## isolated Y adatom on Rh(110)
DFT (PBEsol) results
distance to the nearest Rh atom (at the easiest hop's saddle): 2.50 Å
height above the clean surface's outermost atom (at the easiest hop's saddle): 1.50 Å
Bader charge (at the easiest hop's saddle): 1.42 e
magnitude of its Hirshfeld spin moment (at the easiest hop's saddle): 0.00 μB